Simulation summary

Zn2SbN3 (Cmc21), on the lattice of Zn2PN3 by DFT (r2SCAN) (remark: doubtful) → mean clamped-ion dielectric constant 6.398, static refractive index n(0) averaged over directions 2.529